DFT results

Q: What does SOGGA give for TiAu₂ (space group I4/mmm) ((110) biaxial strain, ε = -0.75%)?
A: The magnetic moment per atom is 0.08 μ_B/atom.

Task: estimate the MACE-MPA-0 (machine-learned potential) result for Sc₄SiTe₃ (space group Pm3̄m).
Answer: bulk modulus K 62 GPa

Task: estimate the DFT-PBEsol result for Ba₇FeBi₂O₂ (space group I4/mmm).
Answer: max. atomic spin moment ms 2.764 μ_B

Task: estimate the DFT-PBEsol result for Ru₃Ga₂B₂ (space group Cmmm).
Answer: lowest Γ-point phonon frequency excluding acoustic modes (imaginary reported as negative) 55.50 cm⁻¹

Task: estimate the HSE06+BSE result for AlAsSiS (space group P3m1) ((0001) biaxial strain, ε = -1%).
Answer: R at 589 nm 26.60 % and RI at 589 nm 3.131

Task: estimate the DFT (r2SCAN) result for Pb₃SnS₄ (space group C2/c) (ε_[001] = -1.5%, uniaxial).
Answer: computed VBM–CBM gap 0.17 eV

Q: What does hybrid DFT (HSE06) give for rhombohedral BiFeO₃ (space group R3c) (+6.75% [11̄00]/[0001] shear strain)?
A: The computed VBM–CBM gap is 3.38 eV.

Task: estimate the DFT-PBEsol result for NpSi (space group P2₁/m) ((100) biaxial strain, ε = +3%) (remark: doubtful: this method may have relaxed the cell to another structure than the given one).
Answer: distance from Np to its farthest first-shell neighbor 3.070 Å

Task: estimate the hybrid DFT (HSE06) result for Sr₂HgGe (space group P4/mmm) (P4/mmm ordering, 33% unlike pairs) (remark: doubtful: it includes the strain energy of another functional's geometry).
Answer: energy per atom referenced to the Fm3̄m atomic arrangement -43.79 meV atom⁻¹

Task: estimate the MACE-MPA-0 (machine-learned potential) result for TaPt2Ni (space group I4/mmm) (remark: without LO-TO splitting).
Answer: ω_max(Γ) 209 cm⁻¹

Task: estimate the EAM (force field) result for Fe₆Co₂Pt₃Ni (space group Amm2) ((100) biaxial strain, ε = +0.75%).
Answer: mean atomic volume 12.0 Å³ per atom

Q: What does DFT (r2SCAN) give for Ag₃BiSe₄ (space group Pc)?
A: The D(E) averaged from about 0.4 eV below to about 0.4 eV above EF is 0.590 states/eV per atom and the energy per atom referenced to the I4̄2m atomic arrangement is 29.34 meV atom⁻¹.

Task: estimate the DFT (r2SCAN) result for WTi2O6 (space group P-31m).
Answer: R at 589 nm 5.461 %, RI at 589 nm 1.190, optical constant k at λ = 589 nm 0.489, RI at 193 nm 1.648 and optical constant k at λ = 193 nm 1.129

Task: estimate the rev-vdW-DF2 result for ZnN₆ (space group P2₁/c).
Answer: mean atomic volume 13.8 Å³ per atom

Task: estimate the DFT (LDA) result for NaCl-type GaTe.
Answer: D(E) averaged from about 0.2 eV below to about 0.2 eV above EF 0.383 states/eV per atom, mean magnitude of the group velocity on the Fermi surface 11.85 10⁵ m/s, isotropic shear modulus μ (Hill approximation) 25.23 GPa, E_Hill 66.66 GPa, C11 117.7 GPa and C12 34.23 GPa

Task: estimate the r²SCAN+SOC result for HfFeBC (space group P4/nmm) (remark: not the ground state).
Answer: D(E) averaged from about 0.2 eV below to about 0.2 eV above EF 0.265 states/eV per atom, max. atomic spin moment ms 1.638 μ_B and maximum magnitude of the site-projected orbital moment 0.035 μ_B